Within transition-state theory on r2SCAN+rVV10, the reaction [C4H9S]* + SiH3(NiPr2) → NiPr2* + [C4H9S]SiH3 (SiH3(NiPr2) = (diisopropylamino)silane) at a full inhibitor layer of butanethiol (bound by BuSH → C4H9S* + ½ H2; 5.7 per nm²) on clean ruthenium (0001) surface (1.57 nm² cell, gas at 10 Pa) (remark: not checked against measurements; from a constrained structure, not a true saddle; with estimated vibrations) is found to have a lg(A/s⁻¹) for the forward reaction of the adsorbed reactant, T = 250 °C of 12.7 and a log10 of the first-order rate constant for reaction of the adsorbed species, in s⁻¹, at 250 °C of -47.8.